Computed values

At the r²SCAN+rVV10 level, a T-phase (P42/nmc) ZrO₂ (001) film with 6 layers of metal ions and vacuum on both sides (top and bottom surfaces each with 1 HF added per 26 Å², Miller indices of the 3.6 × 3.6 × 5.2 Å cell) (remark: not checked against measurements; the film left that phase as it relaxed, and what it became depends on the search) shows an eff. coordination no., cation layer 1 from the surface, avg. of both faces of 6.1, an eff. coordination no., cation layer 2 from the surface, avg. of both faces of 6.6 and an eff. coordination no., cation layer 3 from the surface, avg. of both faces of 6.7.
At the optB88-vdW//rev-vdW-DF2 level, the surface step AlCl* + H* → Al* + HCl* on an Al₃Sc(111) surface terminated by both Al and Sc (remark: this method puts whole depositions too far uphill) shows a Δ_rE for separately adsorbed species of 1.78 eV.
According to r²SCAN+rVV10, the reaction Si-O + HBr → Si-Br + H-O of one molecule with one Si-O bond in amorphous SiO2 (at one 1.61 Å bond picked as typical, with the attacked Si bonded to 4 O, and the leaving O to 2 Si at an angle of 158° to the bond, before the molecule comes) (remark: a learned potential made the glass) has a Bader charge on the attacked Si atom of 3.27 e and a Bader effective charge of the departing O atom of -1.64 e.
At the ωB97M-V//ωB97X-D3(BJ) level, the gas-phase dissociative ionization e⁻ + Cu(acac)(PF3) → Cu(PF3) + acac⁺ (rearranged) + 2 e⁻ (acac: acetylacetonato) (remark: not checked against measurements) shows a thermochemical threshold at 0 K of 12.76 eV.